Calculated properties

| Crystal | Space group | Method | Remark | Result |
|---|---|---|---|---|
| Co4NiIr4 | I4/mmm | r²SCAN | - | magnitude of the Ni quadrupole coupling constant 1.22 MHz; highest zero-field quadrupole resonance frequency of the Ni nuclei 0.610 MHz |
| tetragonal dichromium boride (Cr2B) | I4/mcm | r²SCAN | - | Cr 3d electron count per atom (filled states) 5.1; E_F-referenced center of mass of the occupied Cr 3d partial DOS -2.49 eV; B 2p electron count per atom (filled states) 2.6; E_F-referenced center of mass of the occupied B 2p partial DOS -4.46 eV |
| cubic CuFePtRh | F-43m | r²SCAN + SOC | - | orbital moment μ_L of Fe for spins parallel to the a axis 0.055 μ_B; orbital moment μ_L of Rh for spins parallel to the a axis 0.005 μ_B; orbital moment μ_L of Pt for spins parallel to the a axis 0.079 μ_B |
| tetragonal CuLaSi | I4_1md | r²SCAN | - | unscreened intraband plasma energy 2.12 eV; unscreened plasma energy (minimum over polarisation directions) 2.00 eV; ħω of the lowest plasmon 13.52 eV; solar energy absorption of an opaque layer 50 %; visible transmittance T_vis at a film thickness of 10 nm 33 %; hyperbolic window width 0.00 eV |
| KCuCl2F | I4/mcm | r²SCAN+U | - | calculated energy gap 1.78 eV |
| LaAuSn | P63mc | r²SCAN | - | Bader partial charge averaged over La sites 1.57 e; Bader partial charge averaged over Au sites -1.20 e; Bader partial charge averaged over Sn sites -0.37 e |
| cubic NaO6Ra2Re | Fm-3m | r²SCAN shifted to the HSE06 gap | - | RI (long-wavelength limit) 2.15; ε_inf 4.64; n(589 nm) 2.25; Abbe value 16; threshold energy for direct absorption of 1 per micrometer 3.70 eV; calculated absorption onset energy minus bandgap 0.35 eV |
| LaPtAuSn2 | P4/nmm | r²SCAN | - | volume-specific absorption cross-section σ_abs/V of a small sphere in H₂O (400–700 nm) 17 μm²/μm³; volume-specific absorption cross-section σ_abs/V of a small sphere in H₂O (700–1350 nm) 7.7 μm²/μm³ |
| tetragonal AgAsLaO | P4/nmm | r²SCAN | - | avg. Bader vol. (La) 20.1 Å3; avg. Bader vol. (Ag) 19.2 Å3; avg. Bader vol. (As) 26.6 Å3; avg. Bader vol. (O) 13.4 Å3 |
| monoclinic B4Ir5Ru | C2/m | r²SCAN | - | second-order elastic constant C11 514 GPa; second-order elastic constant C12 196 GPa; second-order elastic constant C13 254 GPa; second-order elastic constant C22 556 GPa; second-order elastic constant C23 181 GPa; second-order elastic constant C33 495 GPa |
| hexagonal AgPbPr | P6_3mc | HSE06 | 4f levels left out | calculated energy gap 0.00 eV |
| tetragonal Cu2GaLaSn | P4/nmm | r²SCAN | - | formation energy -0.51 eV per atom |
| monoclinic AsCoGe | P2_1/c | r²SCAN | - | second-order elastic constant C11 185 GPa; second-order elastic constant C12 63.3 GPa; second-order elastic constant C13 72.6 GPa; second-order elastic constant C22 275 GPa; second-order elastic constant C23 91.6 GPa; second-order elastic constant C33 282 GPa |
| tetragonal AlMgPt6 | P4/mmm | r²SCAN | - | bare plasma frequency ω_pl 5.60 eV; root mean square (RMS) electron velocity on the Fermi surface 4.95 ×10⁵ m/s; λ × ρ_0 8.52 ×10⁻¹⁶ Ω m²; lowest Drude plasma frequency 5.49 eV; max. plasma freq. 5.66 eV; product of resistivity and electron mean free path along the most favourable axis 8.29 ×10⁻¹⁶ Ω m² |
| B19 Mg0.5Cd0.5 | - | r²SCAN | - | interband contribution to ε_2 at 0.5 eV 56; interband contribution to ε_2 at 0.75 eV 53; interband contribution to ε_2 at 1 eV 88; interband contribution to ε_2 at 1.25 eV 71; interband contribution to ε_2 at 1.5 eV 51; interband contribution to ε_2 at 2 eV 22 |
| tetragonal vanadium monotelluride (VTe) | P4/nmm | r²SCAN+rVV10 | - | G-modulus 17.5 GPa; E 42.7 GPa; Poisson's ratio 0.22; theoretical density 5.83 g/cm^3; B 24.1 GPa; universal anisotropy factor A_U 1.0 |
| Sr2NbWN5 | Cmc21 | r²SCAN | - | avg. Bader vol. (Sr) 16.6 Å3; avg. Bader vol. (Nb) 11.2 Å3; avg. Bader vol. (W) 11.6 Å3; avg. Bader vol. (N) 15.9 Å3 |
| Bi2MgTiO6 | P1 | r²SCAN shifted to the HSE06 gap | - | RI (long-wavelength limit) 2.21; ε_inf 4.90; n(589 nm) 2.29; long-wavelength refractive-index anisotropy 0.100; double refraction for 589 nm light 0.116; Abbe value 23 |
| monoclinic CNS2Y4 | P2/m | r²SCAN | - | CIE 1976 lightness 56; CIE a* -4; CIE b* 0.00; CIE 1976 a,b chroma 4 |
| YBi2NiO6 | R3 | r²SCAN+U | - | Neel temperature 50 K; mean-field estimate of the ordering temperature 101 K; θ_CW 101 K; magnon bandwidth 26 meV |
| triclinic NbO6SbTi | P-1 | r²SCAN | - | formation energy -2.64 eV per atom |
| C8H2Cl2O4Zn | P21/c | r²SCAN+rVV10 | - | in-plane effective electron mass m*_e,∥ 3.1 m_0; electron effective mass for density of states calculations 3.6 m_0; CB effective density of states at room temperature 1.7e+20 per cm³; gap to the next-higher conduction band 0.10 eV; hole effective mass 5.2 m_0; in-plane hole mass 3.5 m_0 |
| LaMgCu4Al2 | R-3m | r²SCAN | - | volume-specific absorption cross-section σ_abs/V of a small sphere in H₂O (400–700 nm) 20 μm²/μm³; volume-specific absorption cross-section σ_abs/V of a small sphere in H₂O (700–1350 nm) 4.9 μm²/μm³ |
| monoclinic Au2Si | C2/m | r²SCAN | - | mean atomic volume 17.8 Å³/atom |